Calculated properties

monoclinic Rb<sub>3</sub>Ce<sub>2</sub>MgS<sub>6</sub> (C2/m) was studied in r2SCAN+rVV10, where its normalized first moment of the occupied S 3p projected density of states about E<sub>F</sub> equals -2.36 eV.